Calculated properties

Q: What does r2SCAN+rVV10 on rev-vdW-DF2 geometries give for an ordered monolayer of the carboxylic acid C13H26O2 (R-COOH → RCOO* + H*, R = dodecyl, H* on a surface anion) on clean MgO(100) surface (4.55 molecules per nm², 2 per cell) (remark: not checked against measurements)?
A: The reaction energy per molecule (from the uncoated surface and the gas, negative if favourable) is -2.63 eV.